Simulation summary

## clean TiN(100), reaction C2H5O* → C2H4 + O* + H* at a full inhibitor layer of ethanol (bound by EtOH → C2H5O* + ½ H2; 6.7 per nm²), supercell area of 1.78 nm²
transition-state theory on r²SCAN+rVV10 results
remark: this method missed its lab check on layers' densities and losses; with estimated vibrations
log10(net TOF / s⁻¹) at 150 °C, without competing reactions: -11.7
log10(net TOF / s⁻¹) at 250 °C, without competing reactions: -7.0
log10(net TOF / s⁻¹) at 350 °C, without competing reactions: -3.8
log10(net TOF / s⁻¹) at 450 °C, without competing reactions: -1.5

## surface-hydroxylated (1̄11)-oriented monoclinic HfO₂ carrying 2.3 terminally bound and 2.3 bridged OH per nm², reaction Ru(tmm)(CO)3 → RuC7H6O3* (in which the surface's O-H bond parts; Ru(tmm)(CO)3 = tricarbonyl(trimethylenemethane)ruthenium) at a full inhibitor layer of (dimethylamino)trimethylsilane (bound by SiMe3(NMe2) + H* → SiC3H9* + C2H7N; 3.1 per nm²), 1.31 nm² surface unit cell, gas-phase pressure of 10 Pa
transition-state theory on r²SCAN+rVV10 results
remark: not checked against measurements; a higher saddle may lie on the way; other bonds change too; the product can fall back, so it assumes a further step that takes 1 s; with estimated vibrations
log10(net TOF / s⁻¹) at 150 °C, without competing reactions: -48.0
log10(net TOF / s⁻¹) at 250 °C, without competing reactions: -41.7
log10(net TOF / s⁻¹) at 350 °C, without competing reactions: -37.5